Crystal & Space group & System & Theory & Calculated minimum direct band gap [eV] & experiment \\
\hline
MoSeS & P-3m1 & +1.6% biaxial strain in the (0001) plane, other dimensions held & HSE06@PBE & 0.977 & - \\
trigonal Al$_2$SeS & P3m1, trigonal & ε$_{biax}$ = +3% in the (0001) plane & HSE06@PBE & 2.508 & - \\
zinc blende GaSb & F$\bar{4}$3m, cubic & uniaxial strain ε = -2.4% along [001] & GW (G0W0@PBE) & 0.959 & unstrained GaSb (ZnS type, F-43m): band gap 0.7 eV (298 K) \\
cubic ZrNF & F$\bar{4}$3m, cubic & +1% [001] uniaxial strain, lateral dimensions fixed & PBEsol & 3.643 & - \\